Calculated properties

Task: estimate the HSE06 result for the NiAl6(10-10) surface in R-3, no. 148 (10.5 Å film) (remark: doubtful: it includes the strain energy of another functional's geometry).
Answer: surface energy 1.01 J/m²

Task: estimate the HSE12s result for the B19 TiPd(1 0 0) surface in Pmma, no. 51 (9.1 Å film) (remark: doubtful: it includes the strain energy of another functional's geometry).
Answer: surface energy 1.83 J/m²

Task: estimate the r2SCAN result for the Hf2TiGa2(1 0 0) surface in P4/mbm, no. 127 (10.4 Å film).
Answer: surface energy 2.29 J/m²

Task: estimate the PET-OMat-S (machine-learned potential) result for the (010) surface of Tl5Cl3Br2 in C2/m (8.8 Å film).
Answer: surface energy 0.11 J/m²

Q: What does HSEsol give for the YCoSb2(1 0 1) surface in P4/nmm, no. 129 (7.8 Å film) (remark: doubtful: it includes the strain energy of another functional's geometry)?
A: The surface energy is 0.93 J/m².

Task: estimate the PBEsol result for the KLi2AcBi2(11-20) surface in P-3m1, no. 164 (9.8 Å film).
Answer: surface energy 0.58 J/m²

Q: What does r2SCAN give for the BeGeN2(0 1 0) surface in Pna21, no. 33 (8.9 Å film)?
A: The surface energy is 2.13 J/m².

Task: estimate the PBEsol result for the (10-10) surface of TeO3 in R-3c (7.2 Å film).
Answer: surface energy 1.27 J/m²

Q: What does SevenNet-l3i5 (machine-learned potential) give for the (100) surface of Ba2Ag3Se2S2 in I4/mmm (7.1 Å film)?
A: The surface energy is 0.28 J/m².

Q: What does HSE06 give for the ordered Zr0.5Ti0.5As(11-20) surface in P-3m1, no. 164 (9.2 Å film) (remark: doubtful: it includes the strain energy of another functional's geometry)?
A: The surface energy is 1.52 J/m².

Task: estimate the HSE06 result for the Rh2In2Sn(1 0 0) surface in P4/mbm, no. 127 (10.6 Å film) (remark: doubtful: it includes the strain energy of another functional's geometry).
Answer: surface energy 1.32 J/m²

Task: estimate the r2SCAN result for the Ni8Cu(1 1 0) surface in I4/mmm, no. 139 (15.6 Å film).
Answer: surface energy 2.55 J/m²

Task: estimate the r²SCAN+SOC result for the Ti3Ru(1 0 0) surface in Immm, no. 71 (9.2 Å film) (remark: doubtful: it includes the strain energy of another functional's geometry).
Answer: surface energy 2.49 J/m²

Task: estimate the LDA result for the WIr(1 1 0) surface in P4/mmm, no. 123 (9.7 Å film) (remark: doubtful: it includes the strain energy of another functional's geometry).
Answer: surface energy 3.97 J/m²

Task: estimate the r2SCAN result for the AuBiO2(1 1 0) surface in P21/m, no. 11 (9.2 Å film).
Answer: surface energy 0.86 J/m²

Task: estimate the HISS result for the TlCrVI6(11-20) surface in P312, no. 149 (7.1 Å film) (remark: doubtful: it includes the strain energy of another functional's geometry).
Answer: surface energy 0.17 J/m²

Q: What does r2SCAN give for the La2H5(1 1 0) surface in I41/amd, no. 141 (3.9 Å film) (remark: doubtful: it includes the strain energy of another functional's geometry)?
A: The surface energy is 0.82 J/m².

Q: What does HSE06 give for the (001) surface of Rh6Zn5B in Immm (18.4 Å film) (remark: doubtful: it includes the strain energy of another functional's geometry)?
A: The surface energy is 1.66 J/m².

Q: What does r²SCAN+SOC give for the W2B3(1 0 0) surface in Imm2, no. 44 (7.6 Å film) (remark: doubtful: it includes the strain energy of another functional's geometry)?
A: The surface energy is 3.51 J/m².

Task: estimate the r2SCAN result for the Cu2InGaSe2Te2(1 0 0) surface in C2, no. 5 (8.8 Å film).
Answer: surface energy 0.65 J/m²

Q: What does HSE06 give for the strontium telluride(11-20) surface in P63/mmc, no. 194 (11.5 Å film)?
A: The surface energy is 0.55 J/m².

Task: estimate the r2SCAN result for the VSn2(0001) surface in P6422, no. 181 (12.1 Å film) (remark: doubtful).
Answer: surface energy 0.56 J/m²

Q: What does PBEsol give for the Hf2Ta2CN3(11-20) surface in P-3m1, no. 164 (7.7 Å film)?
A: The surface energy is 3.09 J/m².

Q: What does optB88-vdW give for the Ta2WMo2(0 1 0) surface in Fmm2, no. 42 (6.8 Å film) (remark: doubtful: it includes the strain energy of another functional's geometry)?
A: The surface energy is 2.96 J/m².